[r²SCAN] NbN in Fm-3m, uniaxial tension along [100] superimposed on a constant hydrostatic pressure of 8 GPa, other stress components relaxed, stress and strain relative to the hydrostatic state (remark: in r2SCAN the structure is unstable, or nearly so, even before it's strained): shortest interatomic distance d(Nb–N) at the highest stress for pairs that were neighbours before straining = 2.14 Å, d_max(Nb–N) at peak stress over pairs that are neighbors at zero strain = 2.46 Å